Experiment gives Mg (phase not stated) a work function of 3.66 eV (polycrystal, not well substantiated, photoelectric).
Task: estimate the PBEsol result for a (001)-oriented surface of face-centered cubic Mg (20.3 Å thick film).
Answer: WF 3.70 eV

Experimentally, WN (phase not stated) has a formation enthalpy of -24 kJ/mol.
Q: What does SevenNet-l3i5 (machine-learned potential) give for WN [P6₃mc, no. 186]?
A: The formation energy is -0.13 eV/atom.

Task: estimate the LDA result for a neutral Te vacancy (next to 1 Cd and 3 Mn) in CdMnTe2 [Cm] (32-atom cell, from the pure elements) (remark: doubtful: it includes the strain energy of another functional's geometry).
Answer: formation energy 3.69 eV

Q: What does PBEsol give for As substituting for Te in Hg4Te3S [P-43m] (1 in 12)?
A: The substitutional energy is 0.78 eV.

Task: estimate the LDA result for the N_O defect in rutile-type ZrO₂ (1 of 16 replaced).
Answer: net magnetic moment of the simulation cell (spin only) 1 μB and maximum atom-resolved spin moment 0.636 μB

Q: What does PBE+D3(BJ) give for a free-standing 2D crystal of InSbSeTe₂ [R3m, no. 160] (2L)?
A: The hole effective mass (harmonic mean over directions) is 0.288 m0.

Q: What does PBEsol give for a (11-20)-oriented surface of CdMgTe₂ [P3m1, no. 156] (9.1 Å thick film)?
A: The average distance from each atom to its closest neighbor is 2.749 Å, the z_max − z_min of the slab's atomic positions is 7.317 Å and the shortest interatomic distance d_min is 2.722 Å.

Q: What does PBEsol give for a (010)-oriented surface of Ni₂Cu₃Al₅ [Cm, no. 8] (8.0 Å thick film)?
A: The average distance from each atom to its closest neighbor is 2.419 Å, the z_max − z_min of the slab's atomic positions is 6.169 Å and the shortest interatomic distance d_min is 2.362 Å.

In the lab, MgS (NaCl type, Fm-3m) shows a density of 2.66 g/cm³.
Task: estimate the PBEsol result for MgS [P6₃mc, no. 186].
Answer: lattice parameter a 4.008 Å, c-axis length 12.96 Å, density 2.077 g cm⁻³, average distance from each atom to its closest neighbor 2.445 Å and shortest interatomic distance d_min 2.443 Å

Q: What does RPBE give for a (001)-oriented surface of ZrSi₂ [Fddd, no. 70] (6.7 Å thick film) (remark: doubtful: it includes the strain energy of another functional's geometry)?
A: The E_surf is 1.52 J/m².

Task: estimate the LAK result for Ga₄SbAs₂P [P-42m, no. 111].
Answer: V/N 24.8 A^3/atom

Q: What does PBEsol give for a (100)-oriented surface of BaSrSi₄ [I-4m2, no. 119] (9.0 Å thick film)?
A: The average distance from each atom to its closest neighbor is 2.617 Å, the z_max − z_min of the slab's atomic positions is 7.080 Å and the shortest interatomic distance d_min is 2.321 Å.

Task: estimate the r2SCAN result for the (001) surface of rock-salt HfN [Fm-3m] (11.3 Å film) (remark: doubtful: it includes the strain energy of another functional's geometry).
Answer: E_surf 1.70 J/m²

Q: What does AM05 give for a (11-20)-oriented surface of Ga₃As₂Sb [P3m1, no. 156] (4.2 Å thick film)?
A: The electron affinity (EA) is 3.59 eV.

Q: What does LDA give for the neutral v_Bi defect in cubic Li₃Bi (32 atoms per supercell) (remark: doubtful: the moment doesn't fit the electron count, so bands are partly filled on this k-mesh)?
A: The calculated gap between the highest occupied and lowest unoccupied levels is 0.000 eV.

In the lab, SiO2 (amorphous) shows an electron affinity of 0.9 eV (298 K).
Task: estimate the PBE result for a (0001)-oriented surface of quartz (SiO₂) [P3₁21, no. 152] (12.7 Å thick film).
Answer: electron affinity (EA) 4.67 eV

In experiments on Sr2MgSi2O7 (P-421m), the formation enthalpy is -921.74 kcal/mol (298 K).
Task: estimate the PBEsol result for Sr-åkermanite (Sr2MgSi2O7) [P-421m].
Answer: formation energy -3.09 eV/atom

Task: estimate the PBE result for a (11-20)-oriented surface of TiSiC₂ [P6₃mc, no. 186] (8.1 Å thick film).
Answer: electron affinity (EA) 3.62 eV

Task: estimate the r2SCAN result for the (100) surface of Ta2Mo2CN [I-4m2] (6.5 Å film).
Answer: N(E) within ~0.2 eV of EF 0.686 states/eV per atom

Q: What does PBE+D3(BJ) give for a free-standing 2D crystal of Bi₂InSbTe₆ [Cm, no. 8] (2L) (remark: doubtful)?
A: The electron affinity (EA) is 4.46 eV.

Task: estimate the r2SCAN result for a (110)-oriented surface of IrO₂ [Pa-3, no. 205] (3.4 Å thick film) (remark: doubtful: it includes the strain energy of another functional's geometry).
Answer: E_surf 2.03 J/m²

Task: estimate the WC result for LiNbO3-type ZnGeO3 [R3c].
Answer: V/N 9.6 A^3/atom

Task: estimate the PET-OMat-S (machine-learned potential) result for the neutral v_Ta defect in HfTa₂NbC₄ [C2/m, no. 12] (32-atom host supercell, chemical potentials taken from the elemental phases).
Answer: formation energy 4.75 eV

Q: What does PBE give for Sc₂InGaO₆ [R3, no. 146]?
A: The enthalpy of mixing ΔH_mix from the R-3 end members ScInO₃ and ScGaO₃ is 7.499 meV per atom.

Q: What does LDA give for Ni2GeSi [P21]?
A: The shortest interatomic distance d_min is 2.313 Å.

Q: What does PBEsol give for the (110) surface of B2 GaCo [Pm-3m] (8.2 Å film)?
A: The N(E) within ~0.2 eV of EF is 0.814 states/eV per atom.

Q: What does PBE give for a (11-20)-oriented surface of wurtzite BeSe (3.7 Å thick film)?
A: The E_surf is 0.33 J/m².

Task: estimate the PBEsol result for Ag₃Pb₃AuSb [Pmm2, no. 25].
Answer: lattice parameter a 4.566 Å, lattice parameter b 9.005 Å, c-axis length 4.632 Å, density 11.02 g cm⁻³, average distance from each atom to its closest neighbor 2.901 Å and mean interatomic distance between antimony and its 6 nearest neighbouring atoms 3.181 Å

Q: What does PBEsol give for the Zn_Re defect in hcp Re [P6₃/mmc, no. 194] (1 of 36 replaced)?
A: The lattice parameter a is 2.752 Å, the c-axis length is 4.428 Å, the average bond length at the dopant site (12 nearest neighbors) is 2.746 Å and the atomic volume change ΔΩ/Ω0 is -0.255 %.

Q: What does PBEsol give for the (10-11) surface of ilmenite CdTiO3 [R-3] (8.7 Å film)?
A: The E_surf is 1.09 J/m².

Task: estimate the PBEsol result for the neutral Cuᵢ defect in SbFeSe₃ [R3, no. 146] (30 atoms per supercell) (remark: doubtful).
Answer: net magnetic moment of the simulation cell (spin only) 0.371 μB and maximum atom-resolved spin moment 2.702 μB

Q: What does r2SCAN+D4 give for a free-standing 2D crystal of MgIn₂Se₄ [R-3m, no. 166] (2L)?
A: The ionisation energy is 5.61 eV.